| Compound | Case | Functional | Remark | Base-10 logarithm of the unimolecular rate constant from the adsorbed state in s⁻¹ at 250 °C |
|---|---|---|---|---|
| bare Cu(111) | reaction HfCp(NMe2)3 → Hf(C5H5)(NMe2)2* + NMe2* (HfCp(NMe2)3 = (cyclopentadienyl)tris(dimethylamido)hafnium) at a full inhibitor layer of ethanol (bound by EtOH → C2H5O* + ½ H2; 4.7 per nm²), 1.48 nm² cell, gas at 10 Pa | transition-state theory on optB88-vdW//r²SCAN+rVV10 | not checked against measurements; a surface atom is drawn up, over an unknown barrier; an unconfirmed saddle; includes a rearrangement of the surface; the inhibitors move aside, over an unknown barrier; with estimated vibrations | -0.7 |
| Cu2O(100) with bridging OH at an areal density of 5.6/nm², standing in for copper's native oxide | reaction O-H* + Hf(NMe2)4 → O-Hf(NMe2)3* + HNMe2 (Hf(NMe2)4 = tetrakis(dimethylamido)hafnium) at a full inhibitor layer of butylphosphonic acid (bound by BuPO3H2 + OH* → PC4H10O3* + H2O; 5.6 per nm²), less one molecule per cell,, 1.43 nm² supercell, gas pressure 10 Pa | transition-state theory on rev-vdW-DF2//r²SCAN+rVV10 | not checked against measurements; a surface atom is drawn up, over an unknown barrier; from a constrained structure, not a true saddle; the reference layer relaxed to a lower form; with estimated vibrations | -61.5 |
| a-WO3 surface (4.1 OH nm⁻²) representing the native oxide of tungsten | reaction SiMe3(NMe2) → SiMe3* + NMe2* (SiMe3(NMe2) = (dimethylamino)trimethylsilane), 1.46 nm² supercell, gas pressure 10 Pa | transition-state theory on optB88-vdW//r²SCAN+rVV10 | r2SCAN+rVV10 missed its lab check on sticking probabilities; one patch of a glass that a learned potential made; with estimated vibrations | 4.8 |
| bare W(110) | reaction HfCp(NMe2)3 → Hf(C5H5)(NMe2)2* + NMe2* (HfCp(NMe2)3 = (cyclopentadienyl)tris(dimethylamido)hafnium) at a full inhibitor layer of iodoethane (bound by EtI → C2H4* + I* + ½ H2; 2.7 per nm²), 1.48 nm² cell, gas at 10 Pa | transition-state theory on optB88-vdW//r²SCAN+rVV10 | not checked against measurements; the inhibitors move aside, over an unknown barrier; with estimated vibrations | -11.5 |
| amorphous Al2O3 with 7.2 OH/nm² | reaction InMe3 → InC2H6* + CH3* (InMe3 = trimethylindium), 1.11 nm² supercell, gas pressure 10 Pa | transition-state theory on optB88-vdW//r²SCAN+rVV10 | r2SCAN+rVV10 missed its lab check on sticking probabilities; includes a surface proton's move; one patch of a glass that a learned potential made; the slab has a lower form | 8.8 |
| amorphous SiO2 with 4.1 OH/nm² | reaction [C5H15N2Si]* + Ru(tmm)(CO)3 → [C5H15N2Si]Ru(tmm)(CO)2* + CO (Ru(tmm)(CO)3 = tricarbonyl(trimethylenemethane)ruthenium) at a full inhibitor layer of tris(dimethylamino)(methyl)silane (bound by SiMe(NMe2)3 + H* → SiC5H15N2* + C2H7N; 1.4 per nm²), 1.45 nm² supercell, gas pressure 10 Pa | transition-state theory on optB88-vdW//r²SCAN+rVV10 | not checked against measurements; an unconfirmed saddle; one patch of a glass that a learned potential made; the slab has a lower form; with estimated vibrations | -6.9 |
| m-ZrO2(-111) hydroxylated with 4.5 bridging OH nm⁻² | reaction O-H* + Hf(NMe2)4 → O-Hf(NMe2)3* + HNMe2 (Hf(NMe2)4 = tetrakis(dimethylamido)hafnium) at a full inhibitor layer of bis(dimethylamino)dimethylsilane (bound by SiMe2(NMe2)2 + H* → SiC4H12N* + C2H7N; 2.3 per nm²), 1.33 nm² supercell, gas pressure 10 Pa | transition-state theory on rev-vdW-DF2//r²SCAN+rVV10 | not checked against measurements; from a constrained structure, not a true saddle; the reference layer relaxed to a lower form; with estimated vibrations | -46.9 |
| bare Ru(0001) | reaction Ru(C6H6)(chd) → Ru(chd)* + C6H6* (Ru(C6H6)(chd) = (benzene)(1,3-cyclohexadiene)ruthenium), 1.01 nm² cell, gas at 10 Pa | transition-state theory on rev-vdW-DF2//r²SCAN+rVV10 | this method missed its lab check on sticking probabilities; a higher saddle may lie on the way; crowded by its periodic images; the adsorbed molecule has a nearly broken bond; the saddle covers only part of the step; with estimated vibrations | 5.2 |
| β-Si3N4(0001) slab carrying 6.0 OH and 6.0 NH surface groups per nm² | reaction O-H* + Ru(PhEt)(Et-chd) → O-Ru(Et-chd)(PhEt·H)* (Ru(PhEt)(Et-chd) = (1-ethyl-1,4-cyclohexadiene)(ethylbenzene)ruthenium), 1.50 nm² supercell, gas pressure 10 Pa | transition-state theory on rev-vdW-DF2//r²SCAN+rVV10 | this method missed its lab check on sticking probabilities; a lower path may exist; the slab has a lower form; with estimated vibrations | 0.9 |
| amorphous TiO2 with 4.1 OH/nm² | reaction [C5H7O2]* + Ru(tmm)(CO)3 → [C5H7O2]Ru(tmm)(CO)2* + CO (Ru(tmm)(CO)3 = tricarbonyl(trimethylenemethane)ruthenium) at a full inhibitor layer of acetylacetone (enol) (bound by Hacac + OH* → C5H7O2* + H2O; 2.0 per nm²), less one molecule per cell,, 1.46 nm² supercell, gas pressure 10 Pa | transition-state theory on HSE06-D3(BJ)//r²SCAN+rVV10 | not checked against measurements; an unconfirmed saddle; one patch of a glass that a learned potential made; with estimated vibrations | -6.8 |
| amorphous Ta2O5 with 4.7 OH per nm² | reaction O-H* + HfCp2Me2 → O-Hf(C5H5)Me2* + CpH (HfCp2Me2 = bis(cyclopentadienyl)dimethylhafnium), 1.27 nm² cell, gas at 10 Pa | transition-state theory on ωB97M-V//r²SCAN+rVV10 | r2SCAN+rVV10 missed its lab check on sticking probabilities; one patch of a glass that a learned potential made; the slab has a lower form; with estimated vibrations | -2.3 |
| amorphous HfO2 with 6.7 OH/nm² | reaction O-H* + RuCpEt(CO)2 → O-Ru(C5H5)(CO)2* + C2H6 (RuCpEt(CO)2 = dicarbonyl(cyclopentadienyl)(ethyl)ruthenium), 1.19 nm² supercell, gas pressure 10 Pa | transition-state theory on optB88-vdW//r²SCAN+rVV10 | r2SCAN+rVV10 missed its lab check on sticking probabilities; one patch of a glass that a learned potential made; with estimated vibrations | -2.7 |
| pristine TiN(100) | reaction [CH3O]* + Ru(EtCp)2 → EtCp* + [CH3O]Ru(EtCp) (Ru(EtCp)2 = bis(ethylcyclopentadienyl)ruthenium) at a full inhibitor layer of trimethoxy(propyl)silane (bound by Si(nPr)(OMe)3 → SiC5H13O2* + CH3O*; 1.7 per nm²), 1.78 nm² supercell, gas pressure 10 Pa | transition-state theory on rev-vdW-DF2//r²SCAN+rVV10 | not checked against measurements; from a constrained structure, not a true saddle; its electronic state is in doubt; with estimated vibrations | -45.3 |
| bare (110) face of molybdenum | reaction AlEt3 → AlEt2* + Et* (AlEt3 = triethylaluminium) at a full inhibitor layer of butanethiol (bound by BuSH → C4H9S* + ½ H2; 5.9 per nm²), less one molecule per cell,, 1.54 nm² supercell, gas pressure 10 Pa | transition-state theory on optB88-vdW//r²SCAN+rVV10 | not checked against measurements; from a constrained structure, not a true saddle; the inhibitors move aside, over an unknown barrier; the top may be a constrained point on the way into the layer; with estimated vibrations | -24.6 |